| formula | symmetry | system | theory | remark | substitution energy E_sub [eV] |
|---|---|---|---|---|---|
| Cd3Se2Te | Fdd2, orthorhombic | As(Se) defect (site 2 of 3), 1 of 8 replaced | PBEsol | - | 1.85 |
| ordered ZnS0.5Se0.375Te0.125 | P3m1, trigonal | P(S) defect (site 3 of 4), 1 of 12 replaced | SevenNet-l3i5 (machine-learned potential) | - | 1.68 |
| hexagonal GaTe | - | Fe(Te) defect, 1 of 16 replaced | PET-OMat-S+D3(BJ) (machine-learned potential) | - | 3.29 |
| Ba2Cu2Cd2S5 | C2/m, monoclinic | Zn(Cu) defect, 1 of 6 replaced | PBEsol | - | 0.35 |
| Ge3N4 | I4_1/amd, tetragonal | Cu(Ge) defect (4-fold site), 1 of 12 replaced | WC | doubtful: it includes the strain energy of another functional's geometry | 4.20 |
| ZrNi2Si2 | I4/mmm, tetragonal | Au(Ni) defect, 1 of 10 replaced | HSE06 | - | 1.45 |
| Ti4N | Cmmm, orthorhombic | As(N) defect, 1 of 6 replaced | SOGGA | doubtful: it includes the strain energy of another functional's geometry | 4.61 |
| La6IrTe2 | P31m, trigonal | Se(Te) defect, 1 of 6 replaced | r²SCAN | - | -0.33 |